Computed values

compound & space group & lab value & theory & theoretical energy gap [eV] \\
\hline
cesium antimony iodide (Cs3Sb2I9) & P-3m1, no. 164 & band gap 2.05 eV (layered perovskite) & HSE06 hybrid DFT & 2.00 \\